Computed values

PBEsol+U run on HfSiO4 (C2/m) finished: calculated lowest direct band-gap energy E_dir = 4.778 eV
GGA-PBEsol run on ScInN2 (P2/m, no. 10) finished: calculated lowest direct band-gap energy E_dir = 1.351 eV
GLLB-SC run on Cd2ZnF6 (Immm, no. 71) finished: calculated lowest direct band-gap energy E_dir = 6.238 eV
HSE06@PBE run on B3 MgS finished: calculated lowest direct band-gap energy E_dir = 4.460 eV
HSEsol run on Mo4Se7Te (Pm, no. 6), +3% isotropic strain within the (001) plane finished: calculated lowest direct band-gap energy E_dir = 1.450 eV
MS2 run on SrC2N2Se2 (C2/c) finished: calculated lowest direct band-gap energy E_dir = 3.731 eV
GGA-PBE run on Zn6S5Se (P3m1) finished: calculated lowest direct band-gap energy E_dir = 2.018 eV
RPBE run on PbNb2O6 (R3) finished: calculated lowest direct band-gap energy E_dir = 2.788 eV
HSEsol run on CdHgS2 (P-4m2, no. 115) finished: calculated lowest direct band-gap energy E_dir = 1.149 eV
PBEsol0 run on AgCu3O2 (Cmce, no. 64) finished: calculated lowest direct band-gap energy E_dir = 2.561 eV
GGA-PBE run on AgBiO2 (R-3m), +1.5% biaxial strain in the (0001) plane, other dimensions held finished: calculated lowest direct band-gap energy E_dir = 2.028 eV
HSE06@PBE run on AlBNP (P3m1) finished: calculated lowest direct band-gap energy E_dir = 2.171 eV
GGA-PBEsol run on GeSi2 (P-3m1, no. 164), +3.6% biaxial strain parallel to (0001), zero out-of-plane strain finished: calculated lowest direct band-gap energy E_dir = 0.547 eV
GGA-PBE run on Sr2TiSnO6 (P4/mmm, no. 123) finished: calculated lowest direct band-gap energy E_dir = 2.325 eV
B3LYP run on ScY2AlO6 (R3, no. 146) finished: calculated lowest direct band-gap energy E_dir = 6.789 eV
GGA-PBE run on Sc2InAlO6 (R3) finished: calculated lowest direct band-gap energy E_dir = 4.196 eV
r²SCAN run on KLuTi2O6 (Amm2, no. 38) finished: calculated lowest direct band-gap energy E_dir = 3.237 eV
AM05 run on O3-LiCoO2 finished: calculated lowest direct band-gap energy E_dir = 1.105 eV
GLLB-SC run on GaAlAs2 (P3m1, no. 156) finished: calculated lowest direct band-gap energy E_dir = 1.523 eV
GW (G₀W₀@LDA) run on HfZrO4 (P-4m2, no. 115) finished: calculated lowest direct band-gap energy E_dir = 6.217 eV
HSE06@PBE run on GaBAsP (R3m, no. 160), ε = +1.5% along [1-100], all other strain components zero finished: calculated lowest direct band-gap energy E_dir = 1.841 eV
HSE06@PBE run on Sr4As2O (I4/mmm, no. 139), with the lattice vectors of Sr4P2O finished: calculated lowest direct band-gap energy E_dir = 1.997 eV
GGA-PBEsol run on NaLaScNbO6 (C2/m, no. 12), +2% uniaxial strain parallel to [100] finished: calculated lowest direct band-gap energy E_dir = 3.050 eV
r²SCAN run on SiC (P3m1, no. 156), under +3.38% shear between [0001] and [1-100] finished: calculated lowest direct band-gap energy E_dir = 3.217 eV [measured: unstrained SiC (3C, F-43m): smallest direct gap = 6.0 eV (298 K)]
GLLB-SC run on Zn4S3Se (P3m1) finished: calculated lowest direct band-gap energy E_dir = 2.900 eV
GGA-PBE run on WO3 (Cmcm, no. 63), -2% uniaxial strain parallel to [100] (remark: doubtful) finished: calculated lowest direct band-gap energy E_dir = 1.552 eV [measured: unstrained WO3 (P21/c): smallest direct gap = 3.5 eV (direct optical gap, photoelectrochemical)]
PBEsol0 run on In3GaN4 (Pm), +3.6% shear strain between [010] and [100] finished: calculated lowest direct band-gap energy E_dir = 1.661 eV
HSE06@PBE run on NaCl-type MgSe, +1.2% isotropic strain within the (111) plane finished: calculated lowest direct band-gap energy E_dir = 3.354 eV [measured: unstrained MgSe (zinc blende, F-43m): band gap = 4.05 eV (300 K)]
PBEsol0 run on CaSc2Si2O8 (P-3c1, no. 165) finished: calculated lowest direct band-gap energy E_dir = 6.984 eV
HSEsol run on SiGe (Pm, no. 6), -1% uniaxial strain parallel to [001] finished: calculated lowest direct band-gap energy E_dir = 0.969 eV
HSE06@PBE run on Al2SbAs (R3m, no. 160), -0.8% isotropic strain within the (0001) plane finished: calculated lowest direct band-gap energy E_dir = 1.005 eV
HSE06+D3(BJ) run on LiCuBr2, sheet, -0.5% uniaxial strain in its plane, at right angles to a shortest lattice vector finished: calculated lowest direct band-gap energy E_dir = 4.058 eV